DFT results

Within DFT-r2SCAN, HfTi4N6 (space group Cmcm) is found to have a bulk resistivity times mean free path along the axis where the product is largest of 52.1 ×10⁻¹⁶ Ω m².
Within r²SCAN+rVV10, Cs$_4$Ge(P$_2$S$_6$)$_2$ (space group C2/c, no. 15) is found to have an E$_{hull}$ of 0.0 meV/atom, a cohesive energy of the solid of 3.62 eV per atom and a theoretical density of 3.01 g/cc. When Cs4Ge(P2S6)2 (monoclinic) is measured, the density is 2.969 g/cm³ (calculated from X-ray cell).
LiPrSn2 (space group Cmcm) was studied in DFT-r2SCAN, where its formation energy from the elements equals -0.66 eV per atom.
MoMn$_2$P$_{12}$ (space group C2/c, no. 15) was studied in DFT-r2SCAN, where its electron mass parallel to the b-axis equals 0.51 m₀, its electron eff. mass (6° off the (100) normal) equals 0.71 m₀ and its m$_e$* at 6° from c equals 2.9 m₀.
Within r²SCAN+U, Rb$_2$Np$_2$O$_7$ (space group Imma, no. 74) is found to have an E$_{hull}$ of 0.0 meV/atom and a theoretical density of 6.59 g/cc.
Heusler Ni$_2$MnAl was studied in r²SCAN + spin-orbit coupling, where its local orbital moment on Ni for spin quantisation along the a axis equals 0.032 μB and its local orbital moment on Mn for spin quantisation along the a axis equals 0.011 μB.
Within DFT-r2SCAN, LaTiIr$_2$Ga (space group I$\bar{4}$m2, no. 119) is found to have an average volume per atom of 19.3 Å^3/atom.
Within DFT-r2SCAN, ZrNi$_4$Au (space group F$\bar{4}$3m, no. 216) is found to have a net magnetization of 0.10 μB/atom.
HfIrAl$_2$ (space group Cmcm, no. 63) was studied in DFT-r2SCAN, where its spectral width of the hyperbolic regime equals 0.00 eV and its absorptive part ε$_2$ of the interband dielectric function averaged from 800 to 2500 nm equals 30.
Within DFT-r2SCAN, LaMg$_5$Ru$_2$ (space group P4$_2$/ncm, no. 138) is found to have a La–Ru nearest-neighbor distance of 2.47 Å and a Mg–Ru nearest-neighbor distance of 2.67 Å.
Within DFT-r2SCAN, CaMgGa2 (space group Pnma) is found to have a formation energy from the elements of -0.42 eV per atom.
Within DFT-r2SCAN, Ba2AuN2 (space group C2/c) is found to have a total m$_s$ (with SOC) of 0.28 μB per formula unit.